Simulation summary

Compound	Space group	System	Theory	Remark	Surface energy σ [J/m^2]
magnesium scandium sulfide (MgSc2S4)	Fd-3m	(100)-oriented surface	DFT (r2SCAN)	-	0.62
rubidium manganese telluride (RbMnTe2)	I-4m2	(114)-oriented surface	DFT (r2SCAN)	-	0.13
strontium calcium antimonide (Sr2CaSb2)	Ibam	(101)-oriented surface	r²SCAN+rVV10	-	0.67
Ti3Al2 intermetallic	R-3m	(01-15)-oriented surface	DFT (r2SCAN)	-	1.86
Sb2SiZn	I-42d	(101)-oriented surface	r²SCAN+rVV10	may be polar	0.85
AsBa4Br2S	P2/m	(111)-oriented surface	r²SCAN+rVV10	-	0.44
lanthanum gadolinium oxide (La3GdO)	Pm-3m	(221)-oriented surface	DFT (r2SCAN)	-	0.89
bismuth tungsten oxide (Bi2WO6)	Aea2	(131)-oriented surface	DFT (r2SCAN)	may be polar	1.08
chromium arsenide (CrAs)	P63/mmc	(11-24)-oriented surface	DFT (r2SCAN)	-	1.30
lanthanum copper antimonide (LaCu2Sb2)	P4/nmm	(101)-oriented surface	r²SCAN+rVV10	-	0.82
In5Te3	Cmcm	(110) surface	r²SCAN+rVV10	perhaps lowered by a distortion	0.35
RhPd3Bi8 intermetallic	P2/m	(100)-oriented surface	r²SCAN+rVV10	-	0.85
AsErTe	Pnma	(102)-oriented surface	r²SCAN+rVV10	may be polar	0.92
LaMgO6SrTa	Pc	(110)-oriented surface	r²SCAN+rVV10	-	1.67
alpha-N3Rb	-	(312)-oriented surface	DFT (r2SCAN)	-	0.24
N3OZr4	Cmmm	(201)-oriented surface	DFT (r2SCAN)	-	1.53